| Compound | Case | Theory | Remark | Result |
|---|---|---|---|---|
| Rh_5 cluster on the clean AlN(10-10) surface | lowest-energy isomer identified, without surface reaction | r²SCAN+rVV10 | this method missed its lab check; a larger cell may hold a lower, longer shape | energy gain per atom on clustering of isolated adatoms (positive if clustering is favourable) 0.92 eV; E_detach (one atom to an isolated adatom) 1.74 eV; E_f/atom, referenced to the bulk metal 1.51 eV; average binding energy per atom of the supported cluster, free-atom reference (positive = bound) 4.28 eV; fragmentation energy into adsorbed clusters of 3 and 2 atoms 1.65 eV |
| a 3-atom Ni cluster on Ru(0001), with a full layer of H in fcc hollows | lowest form found, including any reaction with the surface | RPBE | the same calculation in r2SCAN+rVV10 missed its lab check; it reacts with the surface, and a lower structure may well be missing | energy gain per atom on clustering of isolated adatoms (positive if clustering is favourable) 0.75 eV; E_f/atom, referenced to the bulk metal 0.55 eV; average binding energy per atom of the supported cluster, free-atom reference (positive = bound) 3.58 eV |
| W2 cluster on H-terminated Si(111) (one H per top Si atom) | most stable structure found, including reactions with the surface | PBEsol | the same calculation in r2SCAN+rVV10 missed its lab check; it reacts with the surface, and a lower structure may well be missing | energy gain per atom on clustering of isolated adatoms (positive if clustering is favourable) -0.20 eV; E_f/atom, referenced to the bulk metal 3.25 eV; average binding energy per atom of the supported cluster, free-atom reference (positive = bound) 5.90 eV |
| Ru_4 cluster adsorbed on Pt(111) | lowest-energy isomer identified, without surface reaction | r²SCAN+rVV10 | this method missed its lab check; includes a change of the slab's own moment; the program warned about an electronic state | energy gain per atom on clustering of isolated adatoms (positive if clustering is favourable) 0.41 eV; E_detach (one atom to an isolated adatom) 0.62 eV |
| silver cluster (n = 6) on a bare WC(0001) substrate with an tungsten-terminated surface | lowest-energy isomer identified, without surface reaction | PBEsol | the same calculation in r2SCAN+rVV10 missed its lab check; a larger cell may hold a lower, longer shape | energy gain per atom on clustering of isolated adatoms (positive if clustering is favourable) 0.14 eV; E_detach (one atom to an isolated adatom) 0.23 eV; E_f/atom, referenced to the bulk metal -0.08 eV; average binding energy per atom of the supported cluster, free-atom reference (positive = bound) 3.16 eV; fragmentation energy into adsorbed clusters of 4 and 2 atoms 0.49 eV; fragmentation energy into adsorbed clusters of 3 and 3 atoms 0.48 eV |
| nickel cluster (n = 5) on a monolayer MoSe2 support | lowest-energy isomer identified, without surface reaction | r²SCAN+rVV10 | this method missed its lab check; rests on an intact structure that is metastable against reacting with the surface | energy gain per atom on clustering of isolated adatoms (positive if clustering is favourable) 0.11 eV; E_detach (one atom to an isolated adatom) 0.18 eV; E_f/atom, referenced to the bulk metal 1.90 eV; average binding energy per atom of the supported cluster, free-atom reference (positive = bound) 2.95 eV; fragmentation energy into adsorbed clusters of 3 and 2 atoms 0.54 eV |
| a 6-atom Al cluster on monolayer h-BN | lowest form found, unreacted with the surface | r²SCAN+rVV10 | this method missed its lab check | energy gain per atom on clustering of isolated adatoms (positive if clustering is favourable) 1.87 eV; E_detach (one atom to an isolated adatom) 2.82 eV; E_f/atom, referenced to the bulk metal 1.57 eV; average binding energy per atom of the supported cluster, free-atom reference (positive = bound) 2.17 eV; fragmentation energy into adsorbed clusters of 4 and 2 atoms 3.83 eV; fragmentation energy into adsorbed clusters of 3 and 3 atoms 3.88 eV |
| Sn_3 on α-cristobalite SiO2(101) with 4.9 F/nm² | lowest-energy isomer identified, without surface reaction | rev-vdW-DF2 | the same calculation in r2SCAN+rVV10 missed its lab check | energy gain per atom on clustering of isolated adatoms (positive if clustering is favourable) 1.73 eV; E_detach (one atom to an isolated adatom) 2.82 eV |
| a 6-atom Cu cluster on β-Si3N4(10-10) with 4.5 NH2 and 4.5 NH per nm² | lowest form found, unreacted with the surface | PBEsol | the same calculation in r2SCAN+rVV10 missed its lab check; may include a change of the surface itself | energy gain per atom on clustering of isolated adatoms (positive if clustering is favourable) 1.54 eV; E_detach (one atom to an isolated adatom) 2.14 eV |
| a 2-atom Ni cluster on a free monolayer of MoS2, with one top S in 16 missing | lowest form found, unreacted with the surface | PBEsol | the same calculation in r2SCAN+rVV10 missed its lab check; each separated part has a vacancy of its own; a cluster changed between flat and heaped in this method | energy gain per atom on clustering of isolated adatoms (positive if clustering is favourable) -0.39 eV; E_detach (one atom to an isolated adatom) -0.78 eV |
| Au_2 cluster adsorbed on Ir(111) | lowest-energy isomer identified, without surface reaction | PBEsol | the same calculation in r2SCAN+rVV10 missed its lab check | energy gain per atom on clustering of isolated adatoms (positive if clustering is favourable) 0.09 eV; E_detach (one atom to an isolated adatom) 0.18 eV; E_f/atom, referenced to the bulk metal 0.28 eV; average binding energy per atom of the supported cluster, free-atom reference (positive = bound) 3.45 eV |
| molybdenum cluster (n = 5) on a bare monoclinic-phase HfO2(-111) substrate | lowest-energy isomer identified, without surface reaction | PBEsol | the same calculation in r2SCAN+rVV10 missed its lab check; rests on an intact structure that is metastable against reacting with the surface | energy gain per atom on clustering of isolated adatoms (positive if clustering is favourable) 3.23 eV |
| Mn_3 cluster adsorbed on Cu(111) | lowest-energy isomer identified, without surface reaction | r²SCAN+rVV10 | this method missed its lab check | energy gain per atom on clustering of isolated adatoms (positive if clustering is favourable) 0.12 eV; E_detach (one atom to an isolated adatom) 0.35 eV; average binding energy per atom of the supported cluster, free-atom reference (positive = bound) 2.82 eV |
| a 6-atom Mg cluster on bare cubic TaN(100), distorted | lowest form found, unreacted with the surface | RPBE | the same calculation in r2SCAN+rVV10 missed its lab check; a larger cell may hold a lower, longer shape; a soft, vacancy-free slab, unlike the real crystal | energy gain per atom on clustering of isolated adatoms (positive if clustering is favourable) 0.48 eV; E_detach (one atom to an isolated adatom) 0.85 eV; E_f/atom, referenced to the bulk metal 0.17 eV; average binding energy per atom of the supported cluster, free-atom reference (positive = bound) 1.16 eV; fragmentation energy into adsorbed clusters of 4 and 2 atoms 0.89 eV; fragmentation energy into adsorbed clusters of 3 and 3 atoms 0.64 eV |
| Sb_5 cluster on the clean TiN(100) surface | lowest-energy isomer identified, without surface reaction | RPBE | the same calculation in r2SCAN+rVV10 missed its lab check | energy gain per atom on clustering of isolated adatoms (positive if clustering is favourable) 0.38 eV; E_detach (one atom to an isolated adatom) 0.05 eV; average binding energy per atom of the supported cluster, free-atom reference (positive = bound) 2.24 eV; fragmentation energy into adsorbed clusters of 3 and 2 atoms 0.71 eV |
| Mo_6 cluster on the clean TiC(100) surface | lowest-energy isomer identified, without surface reaction | PBEsol | the same calculation in r2SCAN+rVV10 missed its lab check | energy gain per atom on clustering of isolated adatoms (positive if clustering is favourable) 1.27 eV; E_detach (one atom to an isolated adatom) 1.97 eV; E_f/atom, referenced to the bulk metal 1.41 eV; average binding energy per atom of the supported cluster, free-atom reference (positive = bound) 5.71 eV; fragmentation energy into adsorbed clusters of 4 and 2 atoms 1.75 eV |